| Compound | Space group | Case | Functional | Remark | Result |
|---|---|---|---|---|---|
| TaNi2Al | Fm-3m | (110) surface, 6.3 Å film | DFT-HSE06 | - | electronic DOS in a window of about ±0.2 eV centered on the Fermi energy 0.549 states/eV per atom |
| (10-11) Al6AuLa2Ge4 surface | R-3m | 3.7 Å thick | r2SCAN+SOC | - | electronic DOS in a window of about ±0.2 eV centered on the Fermi energy 0.454 states/eV per atom |
| AlCu3 | P3m1 | - | HISS | - | electronic DOS in a window of about ±0.2 eV centered on the Fermi energy 0.226 states/eV per atom |
| (100) orthorhombic perovskite VLaO3 surface | - | 5.5 Å thick | EV93 | not the ground state | electronic DOS in a window of about ±0.2 eV centered on the Fermi energy 0.342 states/eV per atom; spin polarisation near the Fermi level 99.81 %; maximum site-projected spin moment 1.730 μB |
| Cu2Ti | - | (10-10)-oriented slab, roughly 7 Å in thickness, outermost Cu sites occupied by Co | MS1 | - | electronic DOS in a window of about ±0.2 eV centered on the Fermi energy 1.038 states/eV per atom; spin polarisation near the Fermi level -1.25 %; maximum site-projected spin moment 1.688 μB |
| CuCaP2 | - | (100)-oriented slab, slab thickness of about 10 Å, indexed in the ordered cell, Ca atoms nearest the surface replaced with Sr | DFT-r2SCAN | doubtful | electronic DOS in a window of about ±0.2 eV centered on the Fermi energy 0.341 states/eV per atom |
| Al3Ag4 | Cm | - | r2SCAN+D3(BJ) | - | electronic DOS in a window of about ±0.2 eV centered on the Fermi energy 0.282 states/eV per atom |
| (10-10) ZrMgSb2 surface | P-3m1 | 10.6 Å thick | DFT-PBEsol | - | electronic DOS in a window of about ±0.2 eV centered on the Fermi energy 0.378 states/eV per atom |
| Al5Ti | C2/m | - | DFT-PBEsol | - | electronic DOS in a window of about ±0.2 eV centered on the Fermi energy 0.696 states/eV per atom |
| RuCo4Al5 | P4/mmm | (110) surface, 8.1 Å film | DFT-HSE06 | - | electronic DOS in a window of about ±0.2 eV centered on the Fermi energy 0.364 states/eV per atom |
| (101) Ru4MoHf5 surface | P4/mmm | 6.3 Å thick | vdW-DF-C09 | - | electronic DOS in a window of about ±0.2 eV centered on the Fermi energy 0.684 states/eV per atom |
| VAu3 | P4/nmm | (100) surface, 9.3 Å film | DFT (LDA) | - | electronic DOS in a window of about ±0.2 eV centered on the Fermi energy 0.478 states/eV per atom |